First-principles data

Compound; Space group; Theory; Frequency of the most intense IR-active phonon [cm-1]; IR intensity of the most intense mode [km/mol]; Total integrated IR intensity [km/mol]; Highest LO frequency of the IR-active modes [cm-1]
CdSeO3; Pnma; r2SCAN; 663; 738; 2606; 797
monoclinic tellurium dioxide (TeO₂); C2; r2SCAN; 650; 671; 2897; 791
monoclinic Sc₂MnSe₂S₂; Cm; r²SCAN and PBEsol+U; 211; 892; 4050; 360
Na2MnSiO4; Pc; r²SCAN+U and HSE06; 880; 747; 3886; 983
Al2BiSb; I-42d; r²SCAN+rVV10 and r²SCAN; 306; 503; 859; 322
triclinic selenium disulfide (SeS₂); P1; r²SCAN+rVV10 and r²SCAN; 207; 8.22; 37.7; 461
orthorhombic Ni₃Cs₄F₁₀; Cmce; r²SCAN+U and HSE06; 388; 481; 2966; 482
monoclinic V₂MnAgO₇; C2; r²SCAN+U and HSE06; 751; 3777; 14183; 973
Sc3IrO7; C2221; r²SCAN and HSE06; 295; 1420; 13894; 849
MgS2; Pa-3; r2SCAN; 291; 444; 877; 360
RbNi(CN)2Br; I4/mmm; r²SCAN and HSE06; 2196; 416; 772; 2202
rhombohedral Zr₃Rb₂OF₁₂; R3̄m; r2SCAN; 470; 1392; 6817; 679
orthorhombic BaKPSe₄; Pnma; r²SCAN+rVV10 and r²SCAN; 436; 271; 1030; 460
rhombohedral Ca₃Sb₂Te₂S₄; R3̄m; r²SCAN+rVV10 and r²SCAN; 224; 1990; 7072; 335
tetragonal AgCaTeF; P4/nmm; r2SCAN; 214; 533; 1380; 385
MgCrO3; P-1; r²SCAN+U and HSE06; 530; 888; 5067; 805